ScAgZn₂ in Fm3̄m, (110) facet, 18.0 Å thick film by DFT (LDA) (remark: doubtful: it includes the strain energy of another functional's geometry) => γ_surf 1.6 J m-2
MgY₄Te₅ in I4/m, neutral vacancy on the yttrium sublattice, vs. pure elements, 30 atoms/cell by hybrid DFT (HSE06) (remark: doubtful: it includes the strain energy of another functional's geometry) => defect formation enthalpy ΔHf 0.3 eV
WNi₃ in P6₃/mmc, (0001) facet, 8.4 Å thick film by MEAM (force field) => γ_surf 1.8 J m-2
Mo₄CoNi₃Ge₄ in Pm by DFT (r2SCAN) => crystal density 9.410 g/cm3, average nearest-neighbor distance 2.411 Å, lattice parameter along the a axis 6.144 Å, cell parameter along the b axis 3.663 Å, c 7.131 Å, lattice parameter β (conventional cell) 90.93 deg